Calculated properties

| Crystal | Case | Theory | Remark | Log10 of the rate constant of crossing the barrier in s⁻¹ (from the adsorbed state, 800 °C) |
|---|---|---|---|---|
| Cl-covered Si(001)-2×1 | reaction SiCl2(g) + Cl* → SiCl3* (insertion in a surface bond) at a surface Ge atom next to Si, 2.36 nm² cell | transition-state theory on r²SCAN+rVV10 | not checked against measurements | 10.8 |